Computed values

Crystal, Symmetry, Method, Remark, net spin moment [μ_B/atom]
Ga2TeSe2, Cc, r²SCAN, -, 0.00
LiRuSb, #129, r²SCAN, -, 0.00
MnFe₁₄Si, #65, r²SCAN, -, 2.43
Sn₈(SCN)₇(SeCN)F₈, #8, HSE06+D3, -, 0.00
GdCuW₂O₈, #2, r2SCAN+U, the magnetic order is undecided, 0.58
SrCo2Nb2O8, I41/acd, r2SCAN+U, -, 0.00
TiV₃C, #62, r²SCAN, -, 0.00
Cd2OS, Pna21, r2SCAN+rVV10, -, 0.00
Cd₂₄Zn₇CoO₃₂, #8, r²SCAN, the magnetic order is undecided, 0.05
tristrontium aluminate (Sr₃Al₂O₆), #139, HSE, -, 0.00
Tl₂MoF₅, #62, r2SCAN+U, -, 0.00
Ni2PtSi, I4/mcm, r²SCAN, -, 0.00
LaGaTe₂, #11, r2SCANh, -, 0.00
Sc₆SiS₅, #12, r2SCAN+rVV10, -, 0.00
ScZrN₂, #166, r²SCAN, -, 0.00
V₃PdCu, #107, r²SCAN, -, 0.00
SmMg2Pt, Cmcm, r²SCAN, 4f moments left out, 0.00
AuZn4, I4/m, r²SCAN, -, 0.00
RbAlTi₃O₈, #8, r²SCAN, -, 0.00
Sr7Ca2Mn3V2O20, C2/m, r2SCAN+U, -, 0.00
Zr2ON2, Ibca, r²SCAN, -, 0.00
CsHg(NO3)Cl2, P63/mmc, r2SCAN+rVV10, -, 0.00
AlIr₂O₆, #150, r²SCAN, the magnetic order is undecided, 0.00
vanadium(V) oxide (V₂O₅), #164, r2SCAN+U, -, 0.00
Ca3Mg, P4/mmm, r²SCAN, -, 0.00
Mg₈Al₈O₇N₈S, #1, HSE, -, 0.00
Ta₂ReS₆, #8, optB86b-vdW, -, 0.00
Sr₅Ge₂N₆, #15, r2SCAN+rVV10, -, 0.00
HoTeI, #59, r2SCAN+rVV10, 4f moments left out, 0.00
B₂C₁₈O₄F₁₂, #14, r²SCAN, -, 0.00
CeRhGe3, I4mm, r²SCAN, the magnetic order is undecided, 0.00
reidite (zirconium silicate), #88, PBE0, -, 0.00